Relaxed structures from a DFT study of Zr on Al's site in Al2O3 (R-3c)

They can include metastable forms and reference structures, such as a clean host or a free molecule. Learned potentials proposed many of the starting structures, and made any amorphous part.

A periodic cell (Al75O114Zr, charge +1), relaxed in HSE06:
190
Lattice="4.7596 10.9917 -4.3321 7.1393 -9.6178 -4.3321 -11.8989 -1.374 -4.3321" pbc="T T T"
Al 0 0.003 -11.083
Al 0.003 -2.75 -10.596
Al -2.38 1.379 -10.596
Al 2.379 1.371 -10.588
O -0.921 -4.128 -9.758
O -3.106 -2.864 -9.755
O 1.65 -2.859 -9.751
O -0.726 -1.257 -9.755
O -3.308 0 -9.755
O 6.222 0.001 -9.755
O -0.724 1.268 -9.758
O -3.109 2.859 -9.751
O -0.927 4.121 -9.753
O -3.117 5.38 -9.75
O -3.111 -5.383 -9.749
O 4.033 -1.259 -9.748
O 1.458 -0.002 -9.749
O 4.031 1.261 -9.746
O 1.65 2.85 -9.744
Al -2.38 -1.374 -8.963
Al -4.765 -5.5 -8.909
Al 0.004 -5.496 -8.912
Al 2.386 -1.376 -8.909
Al 7.137 -1.375 -8.907
Al 4.759 2.745 -8.901
Al -4.761 2.755 -8.909
Al -0.002 2.752 -8.912
Al -2.406 6.865 -8.906
Al -4.76 -8.244 -8.421
Al -2.379 -4.142 -8.445
Al 2.396 -4.126 -8.437
Al -4.778 0.009 -8.445
Al 0.016 0.012 -8.445
Al 4.759 0 -8.421
Al 9.519 0 -8.421
Al -2.384 4.138 -8.437
Al 2.377 4.093 -8.42
Al -4.764 8.25 -8.42
O -3.838 -9.617 -7.584
O -6.412 -8.357 -7.586
O -1.659 -8.354 -7.577
O -4.033 -6.76 -7.58
O 0.722 -6.759 -7.577
O -6.22 -5.499 -7.588
O -1.458 -5.495 -7.577
O 3.307 -5.495 -7.581
O 0.749 -4.257 -7.593
O -4.034 -4.24 -7.585
O 5.493 -4.232 -7.585
O -1.593 -2.656 -7.624
O -6.442 -2.642 -7.593
O 3.112 -2.636 -7.588
O 7.87 -2.633 -7.585
O -3.884 -1.415 -7.624
O 0.929 -1.373 -7.585
O 5.684 -1.374 -7.586
O 10.441 -1.372 -7.586
O -6.41 -0.111 -7.577
O -1.664 -0.051 -7.624
O 3.111 -0.112 -7.58
O 7.869 -0.112 -7.586
O -4.036 1.492 -7.585
O 0.728 1.485 -7.577
O 5.488 1.485 -7.584
O 10.246 1.486 -7.586
O 3.304 2.741 -7.577
O 8.062 2.745 -7.585
O -6.218 2.751 -7.58
O -1.448 2.778 -7.593
O -4.033 4.014 -7.588
O 0.732 4.005 -7.577
O 5.487 4.007 -7.577
O -6.412 5.61 -7.586
O -1.655 5.612 -7.581
O 3.11 5.595 -7.576
O -3.841 6.873 -7.585
O 0.921 6.853 -7.559
O -6.414 8.133 -7.585
O -1.663 8.134 -7.578
O -4.033 9.732 -7.577
Al -4.843 -2.802 -6.766
Al 0.088 -2.792 -6.767
Al 9.522 -2.749 -6.75
Al 7.136 1.373 -6.75
Al -2.386 1.473 -6.766
Al -7.142 -6.872 -6.747
Al -2.386 -6.873 -6.736
Al 2.373 -6.858 -6.73
Al 4.763 -2.748 -6.747
Al -7.14 1.381 -6.736
Al 2.385 1.371 -6.736
Al -4.761 5.5 -6.747
Al -0.007 5.485 -6.73
Al 4.763 5.488 -6.73
Al -2.389 9.619 -6.73
Al -4.765 -5.511 -6.258
Al -0.006 -5.51 -6.258
Al 4.761 -5.497 -6.258
Al -7.149 -1.362 -6.258
Al 2.396 -1.371 -6.258
Al 7.135 -1.375 -6.264
Al 4.762 2.749 -6.256
Al -9.522 2.75 -6.256
Al -4.771 2.761 -6.258
Al 0.015 2.751 -6.258
Al -2.38 6.873 -6.258
Al 7.137 6.869 -6.258
Al 2.379 -9.607 -6.238
Al 2.371 6.865 -6.238
Zr -2.38 -1.374 -6.107
O 4.033 -9.731 -5.422
O 1.647 -8.131 -5.407
O 6.408 -8.137 -5.423
O -0.926 -6.873 -5.41
O 3.836 -6.868 -5.415
O -3.114 -5.634 -5.408
O 1.645 -5.613 -5.414
O 6.411 -5.611 -5.416
O -5.533 -4.029 -5.425
O -0.731 -3.994 -5.424
O 4.039 -4.015 -5.418
O -3.384 -2.913 -5.386
O 1.495 -2.777 -5.425
O -8.064 -2.74 -5.414
O 6.218 -2.748 -5.418
O -10.245 -1.482 -5.407
O -5.474 -1.492 -5.424
O -0.545 -1.473 -5.385
O 4.034 -1.489 -5.42
O -7.87 0.117 -5.41
O 1.676 0.121 -5.408
O 6.404 0.114 -5.426
O -3.211 0.265 -5.386
O -10.443 1.375 -5.414
O -5.703 1.392 -5.408
O -0.935 1.365 -5.424
O 3.846 1.379 -5.412
O -7.877 2.642 -5.412
O 1.655 2.635 -5.41
O 6.412 2.638 -5.416
O -3.103 2.684 -5.425
O -5.488 4.239 -5.421
O -0.722 4.232 -5.414
O 4.031 4.235 -5.414
O -3.302 5.506 -5.418
O 1.458 5.492 -5.407
O 6.213 5.497 -5.416
O -0.73 6.756 -5.415
O 4.027 6.763 -5.423
O 1.651 8.359 -5.422
O 6.412 8.356 -5.415
O 3.834 9.617 -5.422
Al 4.759 -8.241 -4.575
Al 2.397 -4.142 -4.574
Al -9.522 0.002 -4.569
Al 4.757 -0.003 -4.58
Al -2.372 4.148 -4.574
Al 2.383 4.124 -4.569
Al 4.762 8.243 -4.575
Al -2.365 -4.202 -4.529
Al -4.838 0.027 -4.529
Al 0.062 0.054 -4.529
Al 2.377 -6.876 -4.088
Al -4.793 -2.785 -4.069
Al 0.049 -2.758 -4.069
Al 4.747 -2.759 -4.105
Al -7.164 1.391 -4.088
Al -2.395 1.422 -4.069
Al 2.406 1.387 -4.088
Al 0.007 5.497 -4.088
Al 4.759 5.496 -4.089
O 3.107 -5.389 -3.253
O -1.651 -2.847 -3.286
O -4.02 -1.269 -3.286
O -1.469 -0.006 -3.286
O 3.109 5.385 -3.252
O 0.927 -4.133 -3.246
O 3.106 -2.865 -3.249
O 0.744 -1.255 -3.227
O -6.229 0.005 -3.244
O 3.304 0.006 -3.245
O -4.045 1.272 -3.227
O 0.739 1.27 -3.244
O -1.644 2.87 -3.246
O 3.113 2.866 -3.245
O 0.925 4.123 -3.245
Al -2.38 -1.374 -2.396
Al 2.393 -1.374 -2.398
Al 0.005 2.755 -2.398
Al 0.009 -0.005 -1.906

A periodic cell (Al75O114Zr, net moment 1 μB), relaxed in HSE06:
190
Lattice="4.7596 10.9917 -4.3321 7.1393 -9.6178 -4.3321 -11.8989 -1.374 -4.3321" pbc="T T T"
Al -0.001 0.003 -11.081
Al 0 -2.746 -10.593
Al -2.377 1.375 -10.596
Al 2.381 1.371 -10.59
O -0.919 -4.13 -9.763
O -3.1 -2.862 -9.763
O 1.65 -2.857 -9.751
O -0.725 -1.254 -9.764
O -3.311 0.002 -9.769
O 1.463 -0.001 -9.751
O 6.223 0.001 -9.756
O -0.713 1.278 -9.778
O -3.109 2.856 -9.751
O -0.928 4.119 -9.752
O -3.11 -5.384 -9.75
O 4.034 -1.258 -9.749
O 4.033 1.262 -9.748
O 1.654 2.846 -9.745
O -3.124 5.373 -9.746
Al -4.76 -5.5 -8.905
Al 0.001 -5.49 -8.907
Al -2.38 -1.362 -8.933
Al 2.385 -1.375 -8.905
Al 7.139 -1.376 -8.906
Al 4.758 2.746 -8.902
Al -4.761 2.752 -8.906
Al 0 2.751 -8.913
Al -2.413 6.861 -8.905
Al -4.758 -8.246 -8.424
Al -2.377 -4.128 -8.439
Al 2.387 -4.12 -8.428
Al -4.778 0.001 -8.448
Al 0.019 0.013 -8.443
Al 4.762 0 -8.423
Al 9.52 -0.001 -8.429
Al -2.385 4.134 -8.433
Al 2.377 4.1 -8.421
Al -4.765 8.251 -8.42
O -3.927 -1.433 -7.679
O -1.637 -0.014 -7.669
O -3.835 -9.619 -7.589
O -6.412 -8.358 -7.59
O -1.657 -8.354 -7.579
O -4.033 -6.767 -7.581
O 0.722 -6.754 -7.576
O -6.22 -5.506 -7.591
O -1.46 -5.495 -7.58
O 3.306 -5.488 -7.576
O -4.037 -4.253 -7.591
O 0.741 -4.245 -7.587
O 5.495 -4.232 -7.582
O -1.597 -2.653 -7.636
O -6.436 -2.644 -7.586
O 3.121 -2.635 -7.591
O 7.871 -2.634 -7.584
O 0.94 -1.372 -7.589
O 5.686 -1.374 -7.588
O 10.443 -1.373 -7.59
O -6.414 -0.108 -7.581
O 3.118 -0.111 -7.581
O 7.869 -0.112 -7.591
O -4.038 1.494 -7.589
O 0.739 1.49 -7.581
O 5.489 1.488 -7.589
O 10.247 1.486 -7.592
O 3.306 2.743 -7.578
O 8.062 2.746 -7.589
O -6.22 2.752 -7.579
O -1.446 2.778 -7.594
O -4.036 4.016 -7.589
O 0.732 4.004 -7.575
O 5.487 4.009 -7.577
O -6.411 5.61 -7.585
O -1.661 5.606 -7.573
O 3.108 5.592 -7.576
O -3.843 6.874 -7.583
O -6.413 8.134 -7.586
O -1.661 8.131 -7.577
O -4.03 9.732 -7.578
O 0.911 6.84 -7.532
Al -4.807 -2.794 -6.751
Al 7.138 1.372 -6.752
Al -2.379 1.454 -6.772
Al -7.141 -6.874 -6.744
Al -2.386 -6.871 -6.734
Al 2.373 -6.854 -6.726
Al 0.057 -2.766 -6.74
Al 4.766 -2.747 -6.742
Al 9.523 -2.746 -6.746
Al -7.14 1.38 -6.736
Al 2.389 1.37 -6.736
Al -4.762 5.5 -6.741
Al -0.01 5.48 -6.724
Al 4.759 5.492 -6.733
Al -2.383 9.618 -6.733
Al -4.766 -5.505 -6.253
Al -0.005 -5.501 -6.256
Al 4.765 -5.497 -6.257
Al -7.14 -1.368 -6.26
Al 2.392 -1.379 -6.256
Al 7.141 -1.372 -6.26
Al 0.015 2.746 -6.259
Al -9.522 2.751 -6.256
Al -4.764 2.76 -6.255
Al 4.763 2.75 -6.257
Al -2.378 6.873 -6.257
Al 7.134 6.867 -6.258
Al 2.383 -9.606 -6.242
Al 2.368 6.863 -6.246
Zr -2.428 -1.34 -6.111
O 4.035 -9.731 -5.424
O 1.646 -8.131 -5.404
O 6.411 -8.138 -5.426
O -0.922 -6.876 -5.413
O 3.839 -6.866 -5.412
O -3.114 -5.648 -5.406
O 1.65 -5.616 -5.412
O 6.415 -5.613 -5.417
O -5.568 -4.048 -5.428
O -0.724 -4.014 -5.416
O 4.048 -4.017 -5.414
O -3.439 -2.987 -5.368
O 1.525 -2.793 -5.429
O -8.068 -2.74 -5.411
O 6.221 -2.747 -5.418
O -10.245 -1.481 -5.404
O -5.479 -1.487 -5.422
O -0.49 -1.511 -5.363
O 4.037 -1.49 -5.419
O -7.869 0.115 -5.411
O 1.687 0.123 -5.41
O 6.391 0.118 -5.445
O -3.229 0.326 -5.362
O -10.441 1.372 -5.416
O -5.709 1.397 -5.406
O -0.929 1.369 -5.426
O 3.848 1.381 -5.412
O -7.879 2.643 -5.41
O 1.657 2.636 -5.41
O 6.41 2.64 -5.419
O -3.099 2.709 -5.43
O -5.489 4.24 -5.417
O -0.719 4.232 -5.411
O 4.031 4.233 -5.413
O -3.305 5.512 -5.415
O 1.461 5.489 -5.398
O 6.213 5.494 -5.415
O -0.734 6.754 -5.406
O 4.028 6.757 -5.418
O 1.65 8.358 -5.42
O 6.414 8.353 -5.409
O 3.835 9.616 -5.423
Al 4.761 -8.243 -4.577
Al 2.402 -4.142 -4.573
Al -9.52 0.001 -4.571
Al 0.053 0.025 -4.554
Al 4.759 -0.005 -4.578
Al 2.384 4.121 -4.567
Al -2.373 4.153 -4.574
Al 4.76 8.242 -4.576
Al -2.369 -4.182 -4.544
Al -4.833 0.028 -4.531
Al 2.377 -6.877 -4.088
Al -4.782 -2.803 -4.079
Al 0.04 -2.751 -4.076
Al 4.755 -2.757 -4.096
Al -7.162 1.394 -4.089
Al -2.399 1.422 -4.074
Al 2.4 1.381 -4.09
Al 0.01 5.497 -4.086
Al 4.759 5.497 -4.09
O 3.108 -5.391 -3.251
O -1.651 -2.866 -3.262
O -4.024 -1.268 -3.286
O -1.466 -0.008 -3.286
O 0.737 1.265 -3.25
O 3.109 5.383 -3.25
O 0.929 -4.131 -3.243
O 3.114 -2.868 -3.242
O 0.754 -1.258 -3.21
O -6.23 0.009 -3.244
O 3.306 0.004 -3.245
O -4.048 1.281 -3.211
O -1.646 2.87 -3.245
O 3.112 2.864 -3.245
O 0.925 4.12 -3.244
Al -2.379 -1.38 -2.413
Al 2.396 -1.376 -2.396
Al 0.006 2.748 -2.402
Al 0.011 -0.009 -1.92
